Simulation summary

β-Si3N4 [P63/m], Mg_Si-C_Si pair, charge state -1, C1 symmetry | RPBE at r²SCAN's lattice (remark: further local modes may be missing) | smallest bond length r(C–N) at the defect centre 1.323 Å